Calculated properties

## La₃Au₃Bi₄ in I4̄3d
r2SCAN+rVV10 results
shear modulus: 39 GPa
Young's modulus: 99 GPa

## ScHfSb in I4/mmm
r2SCAN results
root-mean-square Fermi velocity: 3.33 10⁵ m/s
plasma frequency along a: 3.72 eV
plasma frequency along b: 3.72 eV
plasma frequency along c: 2.83 eV